Calculations on O/V(110) with HSE06 (our DFT code) yield a O adsorption energy at 1/4 ML of -5.72 eV, a O adsorption energy from 1/4 to 1/2 ML of -4.64 eV, a O adsorption energy from 1/2 to 1 ML of -3.51 eV and a change in work function at 1/4 ML of -0.40 eV. With r2SCAN (our DFT code), we obtain for chemisorbed oxygen on Ir/Re(0001) capped with one monolayer of Re (-2% strain) a O adsorption energy at 1/4 ML of -3.54 eV, a O adsorption energy from 1/4 to 1/2 ML of -3.51 eV, a O adsorption energy from 1/2 to 1 ML of -3.06 eV and a upright O vibration at 1/4 ML of 551 cm⁻¹. With r2SCAN (our DFT code, four layers), we obtain for oxygen adsorbed on Nb(110) strained by +1% a O adsorption energy at 1/4 ML of -5.06 eV, a O adsorption energy from 1/4 to 1/2 ML of -4.82 eV, a change in work function at 1/4 ML of -0.18 eV and a upright O vibration at 1/4 ML of 477 cm⁻¹. With the mean of r2SCAN and BEEF-vdW, we obtain for oxygen adsorbed on Rh(111) strained by +2% a O adsorption energy at 1/4 ML of -2.00 eV, a O adsorption energy from 1/4 to 1/2 ML of -1.64 eV, a O adsorption energy from 1/2 to 1 ML of -0.984 eV, a change in work function at 1/4 ML of 0.49 eV, a upright O vibration at 1/4 ML of 429 cm⁻¹ and an energy of swapping the top two layers under oxygen of 0.00 eV/atom. With PET-MAD (a learned potential), we obtain for O adsorbed on monolayer Li on Au(111) a O adsorption energy at 1/4 ML of -4.64 eV, a O adsorption energy from 1/4 to 1/2 ML of -2.98 eV, a O adsorption energy from 1/2 to 1 ML of -1.82 eV and a upright O vibration at 1/4 ML of 331 cm⁻¹. Calculations on chemisorbed oxygen on Au/Ag(111) capped with one monolayer of Ag (+2% strain) with the mean of r2SCAN and BEEF-vdW yield a O adsorption energy at 1/4 ML of -0.549 eV, a upright O vibration at 1/4 ML of 348 cm⁻¹ and an energy of swapping the top two layers under oxygen of 0.11 eV/atom. With PET-MAD (a learned potential), we obtain for oxygen adsorbed on Th(111) strained by -1% a O adsorption energy at 1/4 ML of -6.32 eV, a O adsorption energy from 1/4 to 1/2 ML of -6.37 eV, a O adsorption energy from 1/2 to 1 ML of -6.42 eV and a upright O vibration at 1/4 ML of 366 cm⁻¹. Calculations on an O-covered Pt monolayer on Pt/Ir(111) under a strain of +4% with r2SCAN (VASP, free layers: 2, k points: 12, layers: 4, spin orbit: False) yield a O adsorption energy at 1/4 ML of -1.19 eV, a O adsorption energy from 1/4 to 1/2 ML of -0.75 eV, a change in work function at 1/4 ML of 0.13 eV and a upright O vibration at 1/4 ML of 442 cm⁻¹. With the mean of r2SCAN and BEEF-vdW, we obtain for chemisorbed oxygen on Cu/Ni(111) capped with one monolayer of Ni (+1% strain) a O adsorption energy at 1/4 ML of -2.62 eV, a O adsorption energy from 1/4 to 1/2 ML of -1.60 eV and an energy of swapping the top two layers under oxygen of 0.40 eV/atom. With PET-MAD (a learned potential), we obtain for oxygen adsorbed on Co(0001) strained by -4.5% a O adsorption energy at 1/4 ML of -3.86 eV, a O adsorption energy from 1/4 to 1/2 ML of -2.81 eV, a O adsorption energy from 1/2 to 1 ML of -0.931 eV and a upright O vibration at 1/4 ML of 604 cm⁻¹. Calculations on oxygen adsorbed on Be(0001) strained by +10% with r2SCAN (VASP) yield a O adsorption energy at 1/4 ML of -4.70 eV, a O adsorption energy from 1/4 to 1/2 ML of -5.60 eV, a O adsorption energy from 1/2 to 1 ML of -5.52 eV, a change in work function at 1/4 ML of -1 eV and a upright O vibration at 1/4 ML of 273 cm⁻¹. With PET-MAD (a learned potential), we obtain for oxygen on a monolayer of Cd on Ir(111) at +9% strain a O adsorption energy at 1/4 ML of -2.21 eV, a O adsorption energy from 1/4 to 1/2 ML of -1.93 eV, a O adsorption energy from 1/2 to 1 ML of 0.275 eV and a upright O vibration at 1/4 ML of 413 cm⁻¹. With PET-MAD (a learned potential), we obtain for chemisorbed oxygen on Rh/Ru(0001) capped with one monolayer of Ru (-4% strain) a O adsorption energy at 1/4 ML of -3.41 eV, a O adsorption energy from 1/4 to 1/2 ML of -3.30 eV, a O adsorption energy from 1/2 to 1 ML of -2.17 eV and a upright O vibration at 1/4 ML of 553 cm⁻¹. Calculations on oxygen on Pt(111) at -0.5% strain with HSE06 (our DFT code, free layers: 2, k points: 12, layers: 7, spin orbit: False) yield a O adsorption energy at 1/4 ML of -1.14 eV, a O adsorption energy from 1/4 to 1/2 ML of -0.496 eV, a O adsorption energy from 1/2 to 1 ML of 1.09 eV and a change in work function at 1/4 ML of 0.30 eV. Calculations on the +1%-strained Li(1 ML)/Rh(111) surface with adsorbed oxygen with PET-MAD (a learned potential) yield a O adsorption energy at 1/4 ML of -5.14 eV, a O adsorption energy from 1/4 to 1/2 ML of -3.00 eV, a O adsorption energy from 1/2 to 1 ML of -2.97 eV and a upright O vibration at 1/4 ML of 235 cm⁻¹. Calculations on O adsorbed on monolayer W on Re(0001) with PET-MAD (a learned potential) yield a O adsorption energy at 1/4 ML of -5.71 eV, a O adsorption energy from 1/4 to 1/2 ML of -5.46 eV, a O adsorption energy from 1/2 to 1 ML of -4.85 eV and a upright O vibration at 1/4 ML of 542 cm⁻¹.